Calculated properties

Calculations on a B1 magnesium selenide(001) slab (10.9 Å thin film) with revPBE yield an IP of 5.34 eV.
Calculations on a neutral Ga vacancy (4-fold site) in trigonal AlAsGaN (P3m1) (32-atom host supercell, chemical potentials taken from the elemental phases) with RPBE (remark: doubtful: it includes the strain energy of another functional's geometry) yield an energy of formation of -1.01 eV.
Calculations on a sheet of PbGe3SSe2Te with GGA-PBE (remark: doubtful) yield an IP of 4.37 eV.
With r²SCAN, we obtain for a neutral N vacancy in rhombohedral C3NTi4 (R-3m) (32-atom host supercell, chemical potentials taken from the elemental phases) (remark: doubtful: it includes the strain energy of another functional's geometry) an energy of formation of 3.24 eV.
Calculations on neutral interstitial P in monoclinic Cl2La2P2Sr (Cc) (28-atom host supercell, chemical potentials taken from the elemental phases) with LAK (remark: doubtful: it includes the strain energy of another functional's geometry) yield an energy of formation of 2.44 eV.
Calculations on RbNaO2 (Pmmn) with MACE-MPA-0 (machine-learned potential) yield a ΔHf of -1.11 eV per atom.
Calculations on a monoclinic Bi2In2Ni3(001) slab (C2/m) (5.2 Å thin film) with r²SCAN+SOC (remark: doubtful) yield a near-Fermi-level density of states (DOS, window half-width ≈ 0.2 eV) of 0.723 states/eV per atom.
With GGA-PBE, we obtain for an orthorhombic PdPtSi2(010) slab (Pmc2_1) (18.2 Å thin film) a near-Fermi-level density of states (DOS, window half-width ≈ 0.2 eV) of 0.433 states/eV per atom.
With LDA, we obtain for a sheet of HfSnSe4 (C2/m) (2 layers) a near-Fermi-level density of states (DOS, window half-width ≈ 0.2 eV) of 0.239 states/eV per atom.
Calculations on the (100) surface of gamma-TiCu (P4/nmm) (7.8 Å film) with GGA-PBE yield a near-Fermi-level density of states (DOS, window half-width ≈ 0.2 eV) of 1.006 states/eV per atom.
With HSE, we obtain for P substituting for C (site 2 of 6) in SnSi5C6 (P3m1) (1 in 24) a calculated largest eigenvalue gap in the neighborhood of the Fermi level of 0.946 eV and a calculated energy separation between the highest filled and lowest empty states of 0.000 eV.
Calculations on an aluminum nitride(11-20) slab (4.7 Å thin film) with GGA-PBE yield an E_vac − E_CBM of 3.34 eV. Experimentally, AlN (wurtzite, P63mc) has an electron affinity of 1.9 eV (298 K).
Calculations on an orthorhombic AlAsGa2P2(010) slab (Imm2) (7.8 Å thin film) with GGA-PBEsol yield a calculated minimum vertical band gap of 1.532 eV.
Calculations on a neutral Te vacancy in rhombohedral AlCInTe (R3m) (28-atom host supercell) with vdW-DF2 yield a near-Fermi-level density of states (DOS, window half-width ≈ 0.4 eV) of 0.196 states/eV per atom.
With LDA, we obtain for a two-dimensional crystal of rhombohedral scandium chloride (R-3) (1 layer thick) an IP of 8.32 eV.
With rigid-ion Morse (force field), we obtain for a monoclinic zirconium titanate(001) slab (P2/c) (5.2 Å thin film) (remark: doubtful) a γ_surf of 1.44 J/m^2.
With EAM (force field), we obtain for orthorhombic Fe3Ni2 (Fmmm) (remark: without LO-TO splitting) a top zone-centre optical mode of 369 cm-1.
Calculations on a C dopant on a P site in rhombohedral B2NP (R3m) (1-in-7 replacement) with GGA-PBE (remark: doubtful: it includes the strain energy of another functional's geometry) yield a substitutional energy of -0.72 eV.
Calculations on a neutral Pd vacancy in cubic FeMnPd6 (Fm-3m) (32-atom host supercell) with GGA-PBE yield a near-Fermi-level density of states (DOS, window half-width ≈ 0.4 eV) of 0.852 states/eV per atom, a degree of spin polarisation around EF of -28.12 %, a total spin magnetic moment of the cell of 35.93 μB and a maximum local spin moment of 3.958 μB.
Calculations on a neutral N vacancy (site 2 of 2) in β-Ge3N4 (P63/m) (28-atom cell, Ge-rich) with GGA-PBEsol yield an energy of formation of 2.31 eV.
With optB88-vdW, we obtain for a neutral Si-on-Ge antisite in SnSi3Ge4 (P-43m) (32-atom cell) a calculated largest eigenvalue gap in the neighborhood of the Fermi level of 0.430 eV and a calculated energy separation between the highest filled and lowest empty states of 0.430 eV.
With LDA, we obtain for a sheet of BiIr2NbS8 (remark: doubtful) an E_vac − E_CBM of 5.85 eV.
With GGA-PBE, we obtain for a neutral Sc vacancy in rock-salt ScS (Fm-3m) (32-atom cell) an avg. 1NN radial relaxation around the defect (+ outward, − inward) of -0.009 Å and a largest displacement magnitude among host-lattice atoms of 0.010 Å.
Calculations on rhombohedral S4Se3Sn3TeTi (R3m) with PET-OMat-S (machine-learned potential) yield an elastic stiffness constant C44 of 15.28 GPa, a maximum phonon frequency at Γ (simulation cell) of 310.7 cm-1 and a ΔH_mix relative to TiSn3S4Te4 (R3m) and TiSn3S4Se4 (R3m) of -1.191 meV/atom.